Simulation summary

substitutional C on an O site near the amorphous HfO$_{2}$/amorphous In$_{3}$GaZn$_{2}$O$_{8}$ interface, 0.5 angstroms inside the In$_{3}$GaZn$_{2}$O$_{8}$ (amorphous) from interface 1; HSE06 (remark: one site in one model; a metastable level; the glass itself may hold the carrier; includes a wider rearrangement of the stack; this method missed its lab check); E$_{t}$ − E$_{v}$ (+3/+2), a-In$_{3}$GaZn$_{2}$O$_{8}$ 1.65 eV
substitutional N on an O site near the amorphous Al$_{2}$O$_{3}$/amorphous In$_{3}$GaZn$_{2}$O$_{8}$ interface, distance to interface 1 = 0.1 Å, in a-In$_{3}$GaZn$_{2}$O$_{8}$, nearest neighbors 1 × Al, 1 × Ga, 1 × In; TASK (remark: one site in one model; a metastable level in HSE06; the glass itself may hold the carrier; includes a wider rearrangement of the stack; an unsure charge correction; its depth differs with its charge; the same calculation in HSE06 missed its lab check); E$_{t}$ − E$_{v}$ (+3/+2), a-In$_{3}$GaZn$_{2}$O$_{8}$ 1.79 eV